Simulation summary

Crystal; Case; Theory; Remark; out-of-plane E-field in the film (negative if depolarizing) [MV/cm]
short-circuited capacitor of tetragonal P4mm KNbO3(001) with TiN(001) electrodes; 17 cation planes thick, ending in KO, rock-salt TiN strained to fit the film, abrupt single-domain model, polarity named as it started; LDA on r2SCAN+rVV10 geometries; "not checked against measurements; the electrode is strained by up to 6.0%; the film lost most of its polarization as it relaxed; carriers spilled into the film in r2SCAN+rVV10, so barriers and fields reflect a pinned band edge, not the interface; rough, as the potential in the film isn't linear"; 0.0